When the reaction [C6H6N]* + Hf(OtBu)4 → OtBu* + [C6H6N]Hf(OtBu)3 (Hf(OtBu)4 = tetrakis(tert-butoxo)hafnium) at a full inhibitor layer of aniline (bound by aniline → C6H6N* + ½ H2; 5.4 per nm²), less one molecule per cell, on clean Cu(111) surface (1.48 nm² supercell) is calculated with r²SCAN+rVV10 (remark: a surface atom is drawn up, over an unknown barrier; an inhibitor lifts off the surface, over an unknown barrier; an unconfirmed saddle), the partial charge of the reacting Cu atom at the transition state from Bader analysis is 0.75 e, the partial charge of the reacting N atom at the transition state from Bader analysis is -1.32 e, the partial charge of the reacting Hf atom at the transition state from Bader analysis is 2.59 e and the partial charge of the reacting O atom at the transition state from Bader analysis is -1.21 e.